Calculated properties

When Ni$_{2}$Li$_{2}$C (P4/mmm) is calculated with r2SCAN+rVV10, the formation enthalpy is -0.04 eV atom⁻¹.
When Al$_{16}$Co$_{7}$Hf$_{6}$ (Fm$\bar{3}$m) is calculated with r2SCAN+rVV10, the average volume per atom is 14.5 Å³ per atom.
When Sn3Ge8VTe12 (Cm) is calculated with r2SCAN+rVV10, the modulus of elasticity in shear is 24 GPa and the Young's modulus is 60 GPa.
We ran the study of a defect (r2SCAN, against HSE06's band edges, with one trapped carrier's self-interaction removed) on a V$_{\mathrm{Mg}}$ center in MgCa$_{2}$O$_{3}$ (P$\bar{3}$m1) and found that its defect formation energy E$_{f}$ (E$_{F}$ at midgap, most favorable chemical potentials) is 0.41 eV.
We ran r2SCAN on ZrCoP (Pnma) and found that its volumetric mass density is 7.27 g/cc, its signed distance to the hull of all other phases (positive above) is -66 meV atom⁻¹, its cohesive energy is 5.74 eV atom⁻¹ and its total density of states (TDOS) at E$_{F}$ is 0.14 per eV per atom.
We ran r2SCAN on Au$_{5}$Cu$_{9}$(51$\bar{2}$) surface (C2/m) and found that its E$_{vac}$ − E$_{F}$ is 4.92 eV.
When MoSc$_{2}$O$_{6}$ (P4$_{2}$/mnm) (temperature: 300, carriers: electrons, doping: 19) is calculated with r2SCAN, the electron drift mobility along the second-best axis at T = 300 K from AMSET is 5 cm² V⁻¹ s⁻¹, the fraction of electron scattering due to polar phonons in the pure crystal at 300 K is 98 %, the electron POP scattering rate at 300 K (undoped crystal) is 64.0 per ps, the AMSET-calculated mobility at 300 K for an electron concentration of 10¹⁹ cm⁻³ is 11 cm² V⁻¹ s⁻¹, the AMSET n-type conductivity at 300 K for n = 10¹⁹ cm⁻³ is 17 S/cm and the maximum n-type power factor along the best axis at 300 K (AMSET) is 28.1 μW/(cm K²).
We ran HSE06 on In$_{2}$CdGeN$_{4}$ (I$\bar{4}$2m) and found that its calculated smallest valence-to-conduction band separation at the same k-point is 1.15 eV.
When a V$_{\mathrm{Au}}^{0}$ center in AuSrRaSi$_{3}$ (Fmmm) is calculated with r2SCAN, the change in total cell magnetization due to one vacancy is 0.00 μB.
We ran r2SCANh on Al$_{8}$In$_{7}$Zn$_{8}$SbO$_{32}$ (C2/m) and found that its average volume per atom is 11.6 Å³ per atom.
When the (010) surface of RbAg15Ga16Se24S8 (P1) is calculated with r2SCAN, the surface energy per unit area is 0.46 J m-2.
We ran r2SCAN+rVV10 on NbCoSr$_{4}$O$_{8}$ (Cmmm) and found that its bulk modulus is 146 GPa.